First-principles data

We ran r²SCAN+rVV10 on the band of the bend of OH bonded to Si (the higher in wavenumber of 2 such; one mode per cell) at the reacting site before the step O-Ru(EtCp)* + N2H4 → O-Ru(NHNH2)* + EtCpH (earlier: Ru(EtCp)(dmpd) binds at O-H and loses dmpd as Hdmpd; dmpd = 2,4-dimethylpentadienyl) on low-cristobalite SiO2(101) (single-silanol coverage: 4.9 nm⁻²) (1.6 nm² cell) (remark: not checked against measurements) and found that its IR intensity per cell with the field normal to the surface is 41 km/mol.